Simulation summary

1. Au<sub>2</sub>CuZn<sub>3</sub> (Cmmm): r2SCAN meta-GGA colour CIELAB (L*) 88, colour CIELAB (a*) 1, colour CIELAB (b*) 8, colour CIELAB (C*) 8
2. Ba<sub>2</sub>Ga<sub>3</sub>Si (Fmmm): r2SCAN meta-GGA colour CIELAB (L*) 70, colour CIELAB (a*) 5, colour CIELAB (b*) 1, colour CIELAB (C*) 5
3. MgOSc<sub>2</sub> (R3m): r2SCAN meta-GGA colour CIELAB (L*) 78, colour CIELAB (a*) -1, colour CIELAB (b*) 5, colour CIELAB (C*) 5
4. CaAuIn4 (Pmma): r2SCAN meta-GGA colour CIELAB (L*) 88, colour CIELAB (a*) -2, colour CIELAB (b*) -1, colour CIELAB (C*) 2
5. Ga<sub>3</sub>RuSi<sub>2</sub>Y<sub>3</sub> (P-62m): r2SCAN meta-GGA colour CIELAB (L*) 74, colour CIELAB (a*) 4, colour CIELAB (b*) -7, colour CIELAB (C*) 8
6. Pd6GaAl (Cmmm): r2SCAN meta-GGA colour CIELAB (L*) 81, colour CIELAB (a*) 0.00, colour CIELAB (b*) 4, colour CIELAB (C*) 4
7. CrMnRuV (F-43m): r2SCAN meta-GGA colour CIELAB (L*) 81, colour CIELAB (a*) -2, colour CIELAB (b*) 1, colour CIELAB (C*) 2
8. Bi<sub>4</sub>CuPd<sub>15</sub> (P4/mmm): r2SCAN meta-GGA colour CIELAB (L*) 85, colour CIELAB (a*) 0.00, colour CIELAB (b*) 2, colour CIELAB (C*) 2
9. AuCu<sub>3</sub>Pd<sub>2</sub> (P4/mmm): r2SCAN meta-GGA colour CIELAB (L*) 83, colour CIELAB (a*) 1, colour CIELAB (b*) 6, colour CIELAB (C*) 6
10. CrMn<sub>4</sub>Ti<sub>3</sub> (P4/mmm): r2SCAN meta-GGA colour CIELAB (L*) 72, colour CIELAB (a*) 3, colour CIELAB (b*) -2, colour CIELAB (C*) 3
11. Cu<sub>5</sub>GeSn (P4/mmm): r2SCAN meta-GGA colour CIELAB (L*) 73, colour CIELAB (a*) 7, colour CIELAB (b*) -2, colour CIELAB (C*) 7
12. Ag<sub>5</sub>CaZn<sub>7</sub> (Imm2): r2SCAN meta-GGA colour CIELAB (L*) 92, colour CIELAB (a*) 1, colour CIELAB (b*) 6, colour CIELAB (C*) 6
13. AsSb<sub>3</sub>Sc<sub>6</sub>Se<sub>2</sub> (C2/m): r2SCAN meta-GGA colour CIELAB (L*) 67, colour CIELAB (a*) 0.00, colour CIELAB (b*) -4, colour CIELAB (C*) 4
14. YRh2Zn10 (Fmmm): r2SCAN meta-GGA colour CIELAB (L*) 83, colour CIELAB (a*) -1, colour CIELAB (b*) 5, colour CIELAB (C*) 5
15. AlMg<sub>2</sub> (C2/m): r2SCAN meta-GGA colour CIELAB (L*) 96, colour CIELAB (a*) 0.00, colour CIELAB (b*) 0.00, colour CIELAB (C*) 0.00
16. Pd<sub>5</sub>Pt<sub>5</sub>Sr<sub>2</sub> (Pmmm): r2SCAN meta-GGA colour CIELAB (L*) 83, colour CIELAB (a*) 0.00, colour CIELAB (b*) 1, colour CIELAB (C*) 1